Q: What does r2SCAN give for the G-phase Pd₁₆Si₇Zr₆ (211) surface?
A: The surface energy γ is 1.81 J/m².

Q: What does r2SCAN+rVV10 give for Gd3Ir2Te (Pmn21)?
A: The ρ is 11.20 g cm⁻³, the cohesive energy per atom is 6.14 eV/atom and the density of states at the Fermi level is 0.402 per eV per atom.

Q: What does HSE06 give for Ca₃GeSiSr (Pmn2₁)?
A: The calculated bandgap energy is 0.82 eV.

Q: What does r2SCAN+rVV10 give for LiHg₂₂Cd₈CmS₃₂ (P-42m)?
A: The B0 is 59 GPa.

Q: What does r2SCAN give for Cu₂MgO₄Zr (P2/m)?
A: The B0 is 135 GPa.

Q: What does r2SCAN give for the InLa₂O₅Rb (010) surface (Pnma)?
A: The surface energy γ is 0.96 J/m².

Task: estimate the r2SCAN result for Be₂N₃P (Cmc2₁).
Answer: calculated minimum vertical gap between the valence and conduction bands 5.72 eV

Q: What does r2SCAN give for MnP₂ (Pnnm)?
A: The magnetic moment per atom is 0.00 μ_B/atom.